Relaxed structures from a DFT study of Mg on Si's site at the C core of the 90° Shockley partial in SiC (F-43m)

They can include metastable forms and reference structures, such as a clean host or a free molecule. Learned potentials proposed many of the starting structures, and made any amorphous part.

The defect in the dipole's cell (C288MgSi287), relaxed in r2SCAN:
576
Lattice="15.0888 -15.1411 0.0158 16.9147 15.1411 -0.0209 0 0 12.3218" pbc="T T T"
C 12.064 -10.413 0.011
Si 13.836 -9.779 0.009
C 13.829 -7.88 0.007
Si 15.609 -7.254 0.005
Si 10.241 -7.239 0.007
C 15.645 -5.363 0.005
C 20.928 -5.383 0.007
Si 22.702 -4.785 0.023
Si 6.602 -4.698 0.011
Si 12.09 -4.716 0.003
Si 17.431 -4.735 0.004
C 22.752 -2.904 0.026
C 27.85 -2.919 0.004
C 6.527 -2.802 0.005
C 12.19 -2.82 0.001
C 17.532 -2.847 0.001
Si 2.881 -2.2 0.009
Si 14.029 -2.199 0.003
C 2.632 -0.31 0.025
C 14.281 -0.314 0.004
Si 6.049 0.368 0.021
C 16.266 2.21 -0.002
Si 18.071 2.84 -0.005
Si 12.823 2.901 0
C 18.149 4.731 0.001
C 23.549 4.675 0.035
C 12.865 4.764 0.006
Si 19.951 5.35 0.007
Si 25.365 5.344 0.029
Si 14.63 5.378 0.003
C 9.342 7.242 -0.002
C 14.637 7.253 0.006
C 19.967 7.251 0.003
Si 11.107 7.854 0.021
Si 16.403 7.885 0
Si 21.759 7.882 0.008
C 11.084 9.714 0.048
C 16.367 9.771 -0.006
C 21.733 9.789 -0.004
Si 12.83 10.356 0.005
Si 18.132 10.406 -0.008
C 18.038 12.296 -0.018
Si 10.921 0.504 0.125
Si 23.511 2.731 0.088
Si 24.524 -2.319 0.173
C 25.057 -0.498 0.612
Si 8.8 0.512 1.181
C 26.6 -0.486 1.298
C 13.078 -12.941 1.539
Si 14.828 -12.296 1.545
C 14.748 -10.406 1.547
C 20.036 -10.366 1.531
Si 16.509 -9.77 1.546
C 11.151 -7.858 1.547
C 16.495 -7.885 1.545
C 21.779 -7.882 1.539
Si 18.262 -7.251 1.544
Si 12.934 -7.244 1.547
C 18.29 -5.372 1.544
C 7.549 -5.29 1.548
C 12.973 -5.341 1.548
Si 20.064 -4.757 1.546
Si 9.367 -4.664 1.51
Si 14.773 -4.727 1.546
C 20.137 -2.879 1.541
C 14.875 -2.834 1.548
C 9.407 -2.729 1.454
Si 11.33 -2.157 1.527
Si 16.692 -2.205 1.54
C 22.131 -0.413 1.493
C 16.922 -0.32 1.527
Si 18.749 0.309 1.5
Si 30.184 0.308 1.502
C 3.271 2.229 1.531
C 13.639 2.221 1.541
C 18.939 2.196 1.53
C 8.449 2.32 1.469
Mg 26.174 2.684 1.498
Si 20.777 2.797 1.538
Si 4.986 2.909 1.515
Si 15.421 2.851 1.541
Si 10.202 2.951 1.528
C 15.492 4.736 1.543
C 20.841 4.705 1.545
C 10.22 4.795 1.54
Si 6.7 5.406 1.509
Si 11.991 5.383 1.546
Si 17.276 5.366 1.542
C 17.291 7.257 1.541
Si 13.751 7.873 1.547
Si 19.074 7.887 1.541
C 13.717 9.747 1.548
C 19.044 9.785 1.535
Si 15.468 10.391 1.535
Si 20.824 10.425 1.535
C 15.38 12.273 1.52
Si 17.116 12.926 1.52
C 16.904 14.818 1.513
Si 11.114 -9.787 1.551
Si 23.549 -7.291 1.551
Si 7.547 -7.229 1.56
C 23.544 -5.446 1.56
Si 25.294 -4.834 1.626
C 3.83 -2.815 1.554
Si 21.909 -2.282 1.555
Si 26.967 -2.325 1.551
Si 5.612 -2.151 1.567
C 5.341 -0.26 1.61
C 11.734 -0.296 1.588
Si 3.48 0.346 1.56
Si 13.492 0.334 1.557
C 26.256 4.838 1.552
Si 22.658 5.319 1.569
C 11.99 7.242 1.557
C 22.667 7.252 1.55
C 25.265 -2.993 1.718
C 24.148 2.026 1.668
Si 23.865 0.225 1.861
C 9.088 -0.276 2.911
Si 8.595 -2.111 3.027
C 29.3 -0.35 3.006
Si 27.428 0.245 2.962
Si 21.318 0.265 3.025
Si 7.582 2.954 3.018
C 7.583 4.803 3.045
C 15.732 -12.927 3.086
Si 17.473 -12.283 3.089
C 12.061 -10.416 3.085
C 17.402 -10.401 3.086
Si 13.837 -9.779 3.084
Si 19.153 -9.758 3.081
C 8.432 -7.853 3.113
C 13.829 -7.883 3.085
C 19.135 -7.888 3.083
Si 15.609 -7.256 3.085
Si 20.897 -7.273 3.081
Si 10.235 -7.229 3.081
C 15.646 -5.365 3.085
C 20.903 -5.419 3.086
C 10.257 -5.294 3.074
Si 22.67 -4.847 3.093
Si 12.08 -4.704 3.086
Si 17.43 -4.737 3.084
Si 6.653 -4.642 3.095
C 22.67 -3.025 3.091
C 17.528 -2.85 3.082
C 27.854 -2.906 3.099
C 12.16 -2.802 3.096
C 6.648 -2.668 3.092
Si 2.872 -2.202 3.087
Si 14.02 -2.194 3.09
Si 19.318 -2.227 3.079
C 2.636 -0.309 3.086
C 14.281 -0.309 3.109
C 19.525 -0.341 3.06
Si 0.83 0.323 3.067
Si 16.096 0.323 3.085
Si 10.864 0.354 3.097
C 11.013 2.24 3.062
C 16.272 2.21 3.08
C 21.592 2.153 3.124
C 5.83 2.349 3.066
Si 18.076 2.838 3.077
Si 29.075 2.828 3.062
Si 12.789 2.859 3.078
C 12.846 4.736 3.084
C 18.154 4.733 3.08
C 23.541 4.678 3.129
Si 25.359 5.349 3.067
Si 9.345 5.404 3.075
Si 14.62 5.364 3.083
Si 19.957 5.353 3.084
C 14.63 7.243 3.085
C 9.341 7.253 3.083
C 19.977 7.262 3.081
Si 11.11 7.849 3.102
Si 16.399 7.88 3.081
Si 21.774 7.899 3.085
C 11.093 9.698 3.129
C 16.364 9.767 3.076
C 21.764 9.828 3.076
Si 12.83 10.358 3.092
Si 18.128 10.403 3.073
C 18.033 12.293 3.063
Si 14.474 12.909 3.052
Si 6.005 0.504 3.2
C 27.381 2.093 3.235
Si 23.475 2.738 3.178
Si 24.351 -2.346 3.27
C 23.83 -0.525 3.733
Si 8.117 0.518 4.266
C 22.29 -0.507 4.409
C 26.73 -0.396 4.543
C 13.078 -12.939 4.631
Si 14.832 -12.297 4.628
C 14.745 -10.407 4.627
C 20.036 -10.364 4.63
Si 11.15 -9.786 4.623
Si 16.508 -9.772 4.626
C 11.141 -7.873 4.622
C 16.493 -7.886 4.626
C 21.781 -7.88 4.622
Si 12.934 -7.251 4.623
Si 18.261 -7.254 4.623
Si 23.549 -7.282 4.639
Si 7.541 -7.224 4.641
C 12.97 -5.351 4.622
C 18.287 -5.377 4.625
C 23.545 -5.431 4.646
C 7.546 -5.291 4.639
Si 20.06 -4.767 4.624
Si 9.363 -4.667 4.625
Si 14.773 -4.732 4.624
C 20.13 -2.896 4.623
C 3.814 -2.831 4.623
C 14.879 -2.841 4.625
C 9.401 -2.732 4.624
Si 21.903 -2.331 4.613
Si 26.959 -2.28 4.629
Si 5.582 -2.153 4.628
Si 16.692 -2.207 4.623
C 16.922 -0.321 4.623
Si 3.426 0.341 4.64
Si 13.435 0.342 4.647
Si 18.728 0.314 4.607
Si 30.164 0.308 4.566
C 3.265 2.23 4.619
C 13.629 2.222 4.622
C 18.92 2.203 4.628
C 8.44 2.322 4.553
Si 15.418 2.848 4.62
Si 20.745 2.817 4.634
Si 26.322 2.821 4.632
Si 4.984 2.913 4.62
Si 10.196 2.909 4.598
C 15.49 4.734 4.623
C 20.832 4.719 4.633
C 26.277 4.719 4.62
C 10.217 4.769 4.61
Si 22.648 5.334 4.646
Si 6.701 5.405 4.596
Si 11.986 5.374 4.627
Si 17.275 5.363 4.621
C 11.989 7.236 4.639
C 17.29 7.254 4.621
C 22.662 7.259 4.634
Si 13.75 7.868 4.627
Si 19.072 7.883 4.621
C 13.719 9.74 4.626
C 19.04 9.779 4.613
Si 15.466 10.394 4.615
Si 20.819 10.417 4.614
C 15.377 12.281 4.6
Si 17.116 12.928 4.6
C 16.902 14.821 4.581
Si 25.302 -4.827 4.684
C 25.277 -2.981 4.74
Si 11.292 -2.158 4.652
C 5.185 -0.284 4.678
C 11.57 -0.27 4.694
C 24.546 2.138 4.737
Si 24.981 0.258 4.942
C 7.827 -0.285 5.979
Si 21.508 0.258 6.05
Si 8.322 -2.146 6.1
C 19.623 -0.34 6.105
C 29.366 -0.341 6.119
Si 27.566 0.259 6.071
C 21.678 2.156 6.142
C 5.88 2.258 6.144
Si 29.052 2.828 6.147
Si 7.589 2.941 6.105
C 7.582 4.792 6.13
Si 9.347 5.391 6.149
C 18.037 12.297 6.144
Si 14.473 12.906 6.139
C 15.728 -12.927 6.17
Si 17.469 -12.282 6.171
C 12.058 -10.416 6.168
C 17.403 -10.397 6.167
Si 13.839 -9.78 6.168
Si 19.152 -9.74 6.163
C 8.441 -7.879 6.18
C 13.825 -7.884 6.167
C 19.141 -7.869 6.164
Si 15.608 -7.255 6.166
Si 20.909 -7.252 6.163
Si 10.24 -7.246 6.164
C 15.644 -5.364 6.167
C 20.929 -5.382 6.168
C 10.27 -5.328 6.153
Si 22.702 -4.785 6.184
Si 6.601 -4.696 6.175
Si 12.088 -4.72 6.163
Si 17.431 -4.735 6.165
C 22.753 -2.903 6.186
C 27.849 -2.921 6.166
C 6.526 -2.801 6.169
C 12.189 -2.824 6.163
C 17.534 -2.846 6.163
Si 2.88 -2.2 6.17
Si 14.028 -2.201 6.165
Si 19.334 -2.222 6.154
C 2.631 -0.31 6.187
C 14.28 -0.315 6.167
Si 0.818 0.322 6.159
Si 16.084 0.323 6.156
Si 6.05 0.369 6.181
C 16.263 2.21 6.164
C 27.273 2.155 6.161
C 11.064 2.344 6.154
Si 18.066 2.842 6.163
Si 23.539 2.754 6.225
Si 12.822 2.901 6.161
C 18.148 4.733 6.165
C 23.547 4.681 6.191
C 12.865 4.764 6.167
Si 25.351 5.33 6.163
Si 14.63 5.378 6.164
Si 19.949 5.353 6.169
C 9.343 7.242 6.159
C 14.637 7.254 6.167
C 19.965 7.253 6.166
Si 11.107 7.854 6.181
Si 16.403 7.886 6.161
Si 21.757 7.883 6.169
C 11.084 9.713 6.209
C 16.367 9.773 6.156
C 21.732 9.789 6.159
Si 12.831 10.354 6.165
Si 18.131 10.406 6.153
Si 24.524 -2.323 6.33
Si 10.92 0.503 6.286
C 25.056 -0.501 6.763
Si 8.8 0.512 7.341
C 26.594 -0.497 7.469
C 9.406 -2.733 7.615
C 8.449 2.32 7.63
C 13.064 -12.938 7.699
Si 14.823 -12.296 7.707
C 14.745 -10.407 7.707
C 20.037 -10.366 7.692
Si 11.133 -9.81 7.713
Si 16.509 -9.771 7.707
C 11.131 -7.889 7.708
C 16.494 -7.884 7.706
C 21.78 -7.881 7.7
Si 12.929 -7.258 7.709
Si 23.549 -7.29 7.712
Si 7.546 -7.237 7.723
Si 18.263 -7.25 7.705
C 12.965 -5.353 7.709
C 18.293 -5.369 7.705
C 23.544 -5.446 7.721
C 7.549 -5.298 7.709
Si 20.068 -4.752 7.707
Si 9.366 -4.669 7.672
Si 14.77 -4.732 7.708
C 20.148 -2.87 7.702
C 3.829 -2.815 7.715
C 14.874 -2.838 7.709
Si 21.925 -2.272 7.716
Si 26.967 -2.331 7.713
Si 11.329 -2.159 7.689
Si 16.693 -2.206 7.702
Si 5.611 -2.149 7.728
C 22.168 -0.383 7.652
C 11.733 -0.298 7.749
C 16.927 -0.319 7.689
Si 3.482 0.346 7.721
Si 13.491 0.334 7.718
Si 18.756 0.311 7.661
Si 30.177 0.311 7.666
C 3.276 2.23 7.691
C 13.637 2.221 7.703
C 18.951 2.198 7.692
Si 26.265 2.728 7.708
Si 20.792 2.802 7.699
Si 4.99 2.909 7.675
Si 15.417 2.852 7.703
Si 10.201 2.951 7.689
C 15.491 4.737 7.704
C 20.844 4.708 7.707
C 26.243 4.666 7.7
C 10.22 4.795 7.7
Si 22.656 5.323 7.732
Si 6.7 5.407 7.67
Si 11.991 5.383 7.707
Si 17.274 5.368 7.704
C 11.99 7.243 7.718
C 17.29 7.258 7.703
C 22.667 7.25 7.712
Si 13.751 7.873 7.708
Si 19.072 7.888 7.702
C 13.717 9.747 7.708
C 19.043 9.786 7.696
Si 15.466 10.394 7.696
Si 20.823 10.426 7.696
C 15.376 12.279 7.681
Si 17.114 12.928 7.682
C 16.899 14.82 7.674
Si 25.294 -4.836 7.787
C 5.341 -0.259 7.771
C 24.38 2.106 7.819
C 25.264 -2.995 7.877
Si 23.92 0.232 8.031
C 9.087 -0.276 9.071
Si 27.402 0.261 9.118
C 15.739 -12.927 9.238
Si 17.477 -12.282 9.247
C 12.056 -10.425 9.249
C 17.403 -10.4 9.246
Si 13.837 -9.785 9.249
Si 19.153 -9.757 9.241
C 13.826 -7.888 9.247
C 19.136 -7.887 9.244
Si 15.608 -7.257 9.246
Si 20.898 -7.271 9.242
Si 10.236 -7.238 9.248
C 15.645 -5.366 9.246
C 20.905 -5.416 9.247
C 10.256 -5.303 9.233
Si 12.079 -4.709 9.248
Si 17.431 -4.736 9.245
C 17.532 -2.849 9.242
Si 2.872 -2.202 9.247
Si 19.324 -2.224 9.24
Si 8.594 -2.112 9.188
C 2.637 -0.309 9.245
C 19.539 -0.337 9.219
C 29.287 -0.339 9.167
Si 0.831 0.324 9.226
Si 16.096 0.324 9.244
Si 21.339 0.268 9.183
C 11.012 2.24 9.223
C 16.272 2.211 9.238
C 27.251 2.158 9.199
C 5.831 2.349 9.227
Si 18.077 2.84 9.234
Si 29.044 2.813 9.219
Si 12.788 2.859 9.239
Si 7.583 2.955 9.179
C 12.845 4.736 9.246
C 18.155 4.734 9.24
C 7.583 4.803 9.206
Si 9.346 5.404 9.236
Si 14.619 5.364 9.244
Si 19.957 5.355 9.246
C 14.63 7.244 9.247
C 9.341 7.253 9.244
C 19.976 7.263 9.241
Si 16.398 7.881 9.242
Si 21.773 7.899 9.248
C 16.363 9.768 9.236
C 21.763 9.828 9.236
Si 18.127 10.404 9.234
C 18.032 12.294 9.222
Si 14.468 12.915 9.215
C 8.442 -7.885 9.259
Si 22.671 -4.844 9.254
Si 6.652 -4.642 9.253
C 22.676 -3.021 9.252
C 27.853 -2.908 9.259
C 12.159 -2.805 9.256
C 6.647 -2.668 9.251
Si 14.019 -2.195 9.251
C 14.281 -0.309 9.269
Si 10.863 0.354 9.258
C 21.652 2.154 9.261
C 23.547 4.679 9.294
Si 25.357 5.321 9.258
Si 11.11 7.849 9.264
C 11.093 9.698 9.291
Si 12.83 10.357 9.254
Si 24.357 -2.346 9.432
Si 6.005 0.504 9.36
Si 23.539 2.753 9.36
C 23.842 -0.514 9.899
Si 8.118 0.518 10.428
C 22.298 -0.505 10.569
C 26.73 -0.403 10.693
Si 30.168 0.312 10.724
C 8.44 2.322 10.715
C 16.905 14.82 10.738
C 13.092 -12.937 10.759
Si 14.834 -12.298 10.775
C 14.746 -10.407 10.788
C 20.036 -10.364 10.79
Si 11.152 -9.788 10.798
Si 16.508 -9.771 10.787
C 11.142 -7.873 10.786
C 16.494 -7.885 10.787
C 21.781 -7.88 10.783
Si 12.935 -7.252 10.788
Si 18.261 -7.253 10.784
Si 23.549 -7.281 10.8
Si 7.543 -7.229 10.797
C 12.971 -5.351 10.784
C 18.288 -5.376 10.786
C 23.545 -5.431 10.807
C 7.547 -5.293 10.79
Si 20.062 -4.766 10.785
Si 25.302 -4.827 10.846
Si 9.363 -4.667 10.785
Si 14.774 -4.732 10.786
C 20.133 -2.894 10.783
C 3.814 -2.831 10.783
C 14.879 -2.841 10.785
C 9.401 -2.732 10.783
Si 21.906 -2.329 10.775
Si 26.958 -2.278 10.788
Si 5.582 -2.154 10.788
Si 11.292 -2.159 10.812
Si 16.693 -2.207 10.782
C 5.186 -0.284 10.838
C 16.924 -0.321 10.781
Si 3.426 0.341 10.8
Si 13.435 0.342 10.807
Si 18.731 0.314 10.763
C 3.265 2.23 10.778
C 13.629 2.222 10.782
C 18.928 2.203 10.774
Si 15.419 2.848 10.779
Si 20.757 2.815 10.78
Si 26.366 2.797 10.806
Si 4.984 2.913 10.781
Si 10.196 2.909 10.76
C 15.49 4.734 10.783
C 20.835 4.718 10.789
C 26.285 4.709 10.79
C 10.216 4.769 10.771
Si 22.653 5.331 10.82
Si 6.701 5.405 10.756
Si 11.986 5.374 10.788
Si 17.275 5.364 10.781
C 11.988 7.236 10.8
C 17.29 7.254 10.781
C 22.664 7.257 10.792
Si 13.75 7.868 10.788
Si 19.072 7.883 10.782
C 13.719 9.74 10.788
C 19.04 9.779 10.774
Si 15.466 10.394 10.775
Si 20.819 10.417 10.775
C 15.378 12.28 10.758
Si 17.116 12.929 10.759
C 25.276 -2.981 10.903
C 11.569 -0.27 10.854
C 24.564 2.139 10.917
Si 24.992 0.26 11.122
C 7.827 -0.285 12.14
Si 21.494 0.256 12.214
Si 27.598 0.264 12.205
C 27.409 2.093 12.174
C 15.727 -12.928 12.325
Si 17.467 -12.282 12.33
C 17.403 -10.397 12.328
Si 19.151 -9.74 12.323
C 8.436 -7.855 12.327
C 19.141 -7.87 12.325
Si 20.909 -7.252 12.324
C 10.272 -5.32 12.312
Si 19.33 -2.224 12.315
Si 8.323 -2.146 12.26
C 29.385 -0.357 12.278
C 19.613 -0.343 12.264
Si 0.819 0.322 12.318
Si 16.085 0.323 12.314
C 21.645 2.152 12.287
C 5.879 2.258 12.306
C 11.064 2.344 12.315
Si 29.07 2.822 12.289
Si 7.588 2.941 12.267
C 7.582 4.791 12.291
Si 9.347 5.391 12.31
Si 14.48 12.902 12.299
